Computed values

Task: estimate the r²SCAN result for Al3Cu4 [R-3].
Answer: bulk modulus 142 GPa

Q: What does HSE give for the (11-20) surface of NiB4 [R-3m] (7.2 Å film)?
A: The DOS within ~0.2 eV of EF is 0.112 states/eV per atom.

Task: estimate the MS-B86bl result for a tin-on-germanium substitution in Ge2LaPd4 [P4_2/mnm] (1 of 8 replaced) (remark: doubtful: it includes the strain energy of another functional's geometry).
Answer: substitution energy 0.4 eV

Task: estimate the LDA result for a 2D form of O3Sn2Zn [Pmmn] (1 ML).
Answer: cleaving energy 0.2 J/m2

Task: estimate the mBEEF result for an indium-on-magnesium substitution (10-fold site) in Mg4PtSn [R-3m] (2.08% In-doped) (remark: doubtful: the k-mesh, or the interpolation on it, may be too coarse).
Answer: DOS within ~0.4 eV of EF 0.380 states/eV per atom

Task: estimate the optB86b-vdW result for BiTe2 [C2/m].
Answer: calculated energy band gap 0.3 eV

Q: What does r2SCAN+D3(BJ)-ATM give for the (100) surface of YPd2Ga [Pnma] (3.6 Å film) (remark: doubtful)?
A: The DOS within ~0.2 eV of EF is 0.441 states/eV per atom.

Q: What does PBEsol+DMFT give for VPd5 [Cmmm]?
A: The maximum long-time d-shell magnetic moment in the paramagnetic phase is 1.111 μB, the maximum instantaneous local moment of a d shell is 2.171 μB and the effective mass enhancement is 1.689.

Task: estimate the MACE-MPA-0 (machine-learned potential) result for NbW3Pt2Al6 [R3m].
Answer: mean atomic volume 15 Å3/atom

Task: estimate the r²SCAN result for a titanium-on-chromium substitution in CrNiP2Sr [I-4m2] (1 of 5 replaced).
Answer: substitution energy -2.8 eV

Task: estimate the GGA-PBEsol result for a neutral selenium monovacancy (site 2 of 2) in ordered PbSe0.75Te0.25 [Cmmm] (32-atom cell, μi = μi(pure element)).
Answer: E_form 2.3 eV

Task: estimate the GGA-PBEsol result for CoSi2Zr2 [C2/m].
Answer: formation energy -1.0 eV atom⁻¹